With PBEsol, we obtain for an anatase TiO$_{2}$ supercell of 8 formula units with 1 Ti replaced by Pb and 2 H added interstitially (lowest arrangement found, stress-free, space group P2, the ideal anatase cell's axes a ≤ b) (remark: not checked against measurements; includes local shifts around the defects) an avg. Ti polar shift ∥ a of 0.029 Å, a mean Ti polar displacement along the b axis of 0.029 Å, a mean polar displacement Δ_Ti along c of 0.000 Å and a polarization estimated from nominal ionic charges of 3.3 μC/cm².

With LDA, we obtain for TiO$_{2}$ in the rutile structure with Ba on 1 of the Ti sites and 1 O site left vacant in 8 formula units (lowest arrangement found, stress-free, space group Cm, the ideal rutile cell's axes a ≤ b) (remark: not checked against measurements; the rutile cell is partly reconstructed; undoped rutile TiO2 comes out much too soft; includes local shifts around the defects) an avg. Ti polar shift ∥ a of 0.009 Å, a mean Ti polar displacement along the b axis of 0.009 Å, a mean polar displacement Δ_Ti along c of 0.014 Å and a polarization estimated from nominal ionic charges of 6.4 μC/cm².

Calculations on TiO$_{2}$ in the rutile structure with Ga on 2 of the Ti sites and 1 O site left vacant in 12 formula units (lowest arrangement found, stress-free, space group Pmm2, the ideal rutile cell's axes a ≤ b) with r2SCAN+rVV10 (remark: not checked against measurements; undoped rutile TiO2 comes out much too soft; includes local shifts around the defects) yield an avg. Ti polar shift ∥ a of 0.005 Å, a mean Ti polar displacement along the b axis of 0.005 Å and a mean polar displacement Δ_Ti along c of 0.000 Å.

Calculations on Al-substituted rutile TiO$_{2}$ with interstitial hydrogen (8-f.u. supercell, 1 Al_Ti, 1 H_i) (lowest arrangement found, (101) film clamped to the lattice of IrO2, space group P1, the ideal rutile cell's axes) with r2SCAN+rVV10 (remark: not checked against measurements; for one orientation of the dopants; undoped rutile TiO2 comes out much too soft; includes local shifts around the defects) yield an avg. Ti polar shift ∥ a of 0.004 Å, a mean Ti polar displacement along the b axis of 0.029 Å and a mean polar displacement Δ_Ti along c of 0.047 Å.

With r2SCAN+rVV10, we obtain for TiO$_{2}$ in the rutile structure with Y on 2 of the Ti sites and 1 O site left vacant in 8 formula units (lowest arrangement found, (001) film at 0% biaxial strain, space group Imm2, the ideal rutile cell's axes a ≤ b) (remark: not checked against measurements; undoped rutile TiO2 comes out much too soft; includes local shifts around the defects) an avg. Ti polar shift ∥ a of 0.082 Å, a mean Ti polar displacement along the b axis of 0.082 Å, a mean polar displacement Δ_Ti along c of 0.000 Å and a polarization estimated from nominal ionic charges of 10.5 μC/cm².

Calculations on Al-substituted rutile TiO$_{2}$ with interstitial lithium (16-f.u. supercell, 1 Al_Ti, 1 Li_i) (lowest arrangement found, stress-free, space group Cm, the ideal rutile cell's axes a ≤ b) with PBEsol (remark: not checked against measurements; the rutile cell can't hold a distortion that may lower it; undoped rutile TiO2 comes out much too soft; includes local shifts around the defects) yield an avg. Ti polar shift ∥ a of 0.004 Å, a mean Ti polar displacement along the b axis of 0.001 Å, a mean polar displacement Δ_Ti along c of 0.000 Å and a polarization estimated from nominal ionic charges of 0.8 μC/cm².

With PBEsol, we obtain for TiO$_{2}$ (rutile phase, 8-f.u. supercell, 2 Ti replaced with Te) (one quasi-random cell, stress-free, space group Cm, the ideal rutile cell's axes a ≤ b) (remark: not checked against measurements; undoped rutile TiO2 comes out much too soft; includes local shifts around the defects) an avg. Ti polar shift ∥ a of 0.016 Å, a mean Ti polar displacement along the b axis of 0.016 Å and a mean polar displacement Δ_Ti along c of 0.132 Å.

Calculations on rutile TiO2 with 1 Pb for Ti and 1 O vacancy in 16 formula units (lowest arrangement found, stress-free, space group Cm, the ideal rutile cell's axes a ≤ b) with r2SCAN+rVV10 (remark: not checked against measurements; the rutile cell is partly reconstructed; the rutile cell can't hold a distortion that may lower it; undoped rutile TiO2 comes out much too soft; includes local shifts around the defects) yield an avg. Ti polar shift ∥ a of 0.004 Å, a mean Ti polar displacement along the b axis of 0.004 Å and a mean polar displacement Δ_Ti along c of 0.033 Å.